Simulation summary

[PET-MAD-S 1.6 (machine-learned potential)] PtSeTe (P3m1, no. 156), (112̄0) facet, 7.9 Å thick: E_surf = 0.97 J/m2
[BEEF-vdW] Mg2Eu, (10-10) film, about 11 Å thick, with Sr for the outermost Eu: net magnetic moment μ = 1.26 μ_B/atom